a-InGaZnO4 model prepared by cooling at 270 K/ps, O atom (bonded to 2 In, 1 Ga and 1 Zn; 3.56 Å from the defect) at interstitial H (charge -1; as H on metal; nearest metals Ga at 1.7 Å, Ga at 1.8 Å, Ga at 2.5 Å, In at 2.8 Å and Ga at 3.2 Å) by r²SCAN (remark: such values missed their lab check; a learned potential made the glass; usually not the lowest form at this charge; includes a lasting rearrangement of the glass) -> C_Q(¹⁷O) -3.37 MHz, EFG tensor asymmetry 0.80
amorphous oxide with a metal composition of In:Ga:Zn = 5:1:6, O atom (bonded to 1 In and 3 Zn; 3.11 Å from the defect) at an O vacancy (charge 0; the missing O was bonded to 2 In and 2 Zn; nearest metals Zn at 2.1 Å, In at 2.3 Å, Zn at 2.3 Å, In at 2.5 Å and Zn at 2.9 Å) by HSE06 on r2SCAN geometries (remark: such values missed their lab check; a learned potential made the glass; it may ionize in a larger cell) -> C_Q(¹⁷O) 2.00 MHz
amorphous oxide with a metal composition of In:Ga:Zn = 1:3:2, O atom (bonded to 1 In and 2 Ga; 2.70 Å from the defect) at interstitial H (charge -1; as H on metal; nearest metals In at 1.8 Å, Ga at 2.7 Å, Ga at 2.7 Å, Zn at 2.8 Å and Zn at 2.9 Å) by HSE06 on r2SCAN geometries (remark: such values missed their lab check; a learned potential made the glass; usually not the lowest form at this charge) -> C_Q(¹⁷O) 5.89 MHz
amorphous In-Ga-O with In:Ga = 3:1, O atom (bonded to 2 In and 1 Ga; 2.78 Å from the defect) at interstitial H (charge +1; as a hydroxyl; nearest metals In at 2.7 Å, In at 2.8 Å, In at 2.8 Å, Ga at 3.0 Å and In at 3.2 Å) by HSE06 on r2SCAN geometries (remark: such values missed their lab check; a learned potential made the glass; includes a lasting rearrangement of the glass) -> C_Q(¹⁷O) 4.90 MHz